{"formula": "amorphous Ga-Zn-O with Ga:Zn = 1:1", "case": "O atom (neighbours Ga at 1.90 Å (which has 4 O), Ga at 1.92 Å (4 O), Ga at 2.12 Å (4 O), Zn at 2.38 Å (5 O); 1.84 Å from the defect) at an O vacancy (charge +1; the missing O was bonded to 1 Ga and 2 Zn; nearest metals Ga at 1.6 Å, Zn at 1.6 Å, Zn at 2.5 Å, Ga at 3.3 Å and Ga at 3.3 Å)", "xc": "LAK on r2SCAN geometries", "remark": "a learned potential made the glass; this form is never the stable one in HSE06", "integrated s spin density within the atom's PAW sphere [electrons]": 0.011, "p-projected spin density integrated over the atomic PAW sphere [electrons]": 0.080}
{"formula": "O-loss channel forming W(NH2)2⁻ in DEA to gaseous WO(NH2)2", "xc": "B2GP-PLYP-D3(BJ)//ωB97X-D3(BJ)", "remark": "not checked against measurements", "thermodynamic energy threshold E_thr at 0 K [eV]": 7.57}
{"formula": "clean (100) surface of TiN", "case": "MoO2Cl2 adsorbed on a full inhibitor layer of pyrrole (bound by pyrrole → C4H4N* + ½ H2; 3.9 per nm²), 1.78 nm² periodic slab model", "xc": "transition-state theory on r2SCAN+rVV10", "remark": "not checked against measurements; the inhibitors move aside, over an unknown barrier; with estimated vibrations", "Arrhenius E_des for intact molecular desorption at 400 °C [eV]": 2.33, "log10 of the pre-exponential factor for molecular desorption in s⁻¹ at 400 °C": 19.1, "log10 of the rate constant for non-dissociative desorption in s⁻¹ at 250 °C": -3.4, "log10 of the rate constant for non-dissociative desorption in s⁻¹ at 400 °C": 1.7, "log10 of the rate constant for non-dissociative desorption in s⁻¹ at 550 °C": 4.8}
{"formula": "CH3CH2C adsorbed on Ru(0001)", "xc": "r2SCAN+rVV10//rev-vdW-DF2", "remark": "the same calculation in rev-vdW-DF2 missed its lab check", "E_form using CH4 gas and H2 gas as references [eV]": 1.47}